Simulation summary

| Compound | Symmetry | Case | Method | Result |
|---|---|---|---|---|
| B2Pd3Pt3 | Cmcm, orthorhombic | - | r²SCAN | DOS(E_F) (with SOC) 0.42 per eV per atom |
| As2IrSr | Cmcm, orthorhombic | - | r²SCAN | electron occupation of the 5d subshell per iridium atom 8.1; band center ε_5d − E_F of occupied Ir states -3.15 eV; electron occupation of the 4s subshell per arsenic atom 1.7; band center ε_4s − E_F of occupied As states -11.53 eV; electron occupation of the 4p subshell per arsenic atom 3.8; band center ε_4p − E_F of occupied As states -3.77 eV |
| C3H6Cl4N3O2P3 | Cmc2_1, orthorhombic | - | r2SCAN+rVV10 | principal EFG component V_zz at the O site 15.2 ×10²¹ V/m²; quadrupole asymmetry parameter for oxygen 0.75; O quadrupolar coupling magnitude 9.40 MHz; highest-frequency O NQR line 2.59 MHz |
| B6H10N6 | C2/c, monoclinic | - | HSE | computed minimum direct band gap 5.72 eV; computed band gap including spin-orbit coupling 5.59 eV |
| B2Mg2Pd5Zn | P4/mbm, tetragonal | - | r²SCAN | ε″ (interband, 0.5 eV) 80; ε″ (interband, 0.75 eV) 55; ε″ (interband, 1 eV) 39; ε″ (interband, 1.25 eV) 40; ε″ (interband, 1.5 eV) 20; ε″ (interband, 2 eV) 9.6 |
| GaInSi2Sr3 | Imm2, orthorhombic | - | r²SCAN | real permittivity ε′ at 633 nm 10; imaginary permittivity ε″ at 633 nm 11 |
| C2In2Nb3Sc | P3m1, trigonal | - | r²SCAN | ⟨q_Bader⟩(Sc) 1.55 e; ⟨q_Bader⟩(Nb) 1.23 e; ⟨q_Bader⟩(In) -0.66 e; ⟨q_Bader⟩(C) -1.96 e |
| Ni3C | P6322 | - | r²SCAN | average Bader volume per Ni atom 10.2 Å³; average Bader volume per C atom 7.6 Å³ |
| S2Se2SiSr2 | P2_1/m, monoclinic | - | r2SCAN+rVV10 | electron effective mass for density of states calculations 1.3 m_e; effective density of states in the conduction band at room temperature 3.8e+19 cm⁻³; energy separation to the next conduction band 0.18 eV; hole effective mass m_h* 0.63 m_e; density-of-states mass m_d* for holes 2.6 m_e; 300 K effective density of valence-band states N_V 1.1e+20 cm⁻³ |
| TaAsO4 | C2/m | - | r2SCAN+rVV10 | mean atomic volume 13.9 A^3/atom |
| AgRhSnS4 | Imma | - | r²SCAN | electron mass parallel to the b-axis 0.27 m_e; m_e*[001] 0.47 m_e; electron effective mass along a 0.47 m_e |
| ClNU | P4/nmm, tetragonal | - | r²SCAN | Cl quadrupolar coupling magnitude 2.03 MHz; highest-frequency Cl NQR line 1.01 MHz |
| HfNi2Si2 | P4/nmm, tetragonal | - | r²SCAN | mean atomic volume 13.3 A^3/atom |
| Mg2Sc | P6/mmm, hexagonal | - | r²SCAN | formation enthalpy -0.01 eV per atom |
| NiSi3Sr | I4mm, tetragonal | - | r²SCAN | Ni quadrupolar coupling magnitude 6.62 MHz; highest-frequency Ni NQR line 3.31 MHz |
| C8H8BrNO2 | P2_1, monoclinic | - | r2SCAN+rVV10 | hole eff. mass (16° from a) 10 m_e; effective hole mass along a direction tilted 16° from the normal to the a–b plane 20 m_e; effective hole mass parallel to b 21 m_e |
| Li3Sb | Fm-3m, cubic | 121Sb Mössbauer effect | r²SCAN | Sb IS vs. InSb 1.91 mm/s; e²qQ for Sb 0.00 mm/s |
| ScPoBr | Pmmn | - | HSE | computed bandgap energy 0.78 eV |
| MoRuZn | I4mm, tetragonal | 99Ru Mössbauer effect | r²SCAN | Ru Mössbauer isomer shift with respect to ruthenium metal -0.13 mm/s; e²qQ for Ru -0.39 mm/s; principal EFG component V_zz at the Ru site -5.03 ×10²¹ V/m²; quadrupole asymmetry parameter for ruthenium 0.00 |
| Au5Ba12Ir2 | C2/m, monoclinic | - | r²SCAN | computed bandgap energy 0.00 eV |
| MgN2Ta | I4_1/amd, tetragonal | - | r²SCAN | plasma frequency 5.53 eV; v_F,rms 7.67 ×10⁵ m/s; bulk resistivity × electron mean free path 12.8 ×10⁻¹⁶ Ω m²; smallest intraband plasma frequency 2.83 eV; largest principal plasma frequency 6.47 eV; ρλ product along the best axis 9.53 ×10⁻¹⁶ Ω m² |
| K2S6Sc2Zr | C2/m, monoclinic | - | r2SCAN+rVV10 | valence-band separation E_v1 − E_v2 0.00 eV |
| As2Bi24O41 | P222, orthorhombic | - | r2SCAN shifted to the HSE06 gap+SOC | computed absorption onset energy minus bandgap 0.34 eV; photon energy hν at the 10 per micron onset of direct absorption 3.75 eV; α_direct at λ = 589 nm 0.00 per μm; ideal solar conversion efficiency of a 0.5 micron thick PV cell without phonon-assisted absorption 7.1 % |
| La2RhSe | R-3m, rhombohedral | - | r2SCAN+rVV10 | mean imaginary part of the interband dielectric function from 800 to 2500 nm 7.2 |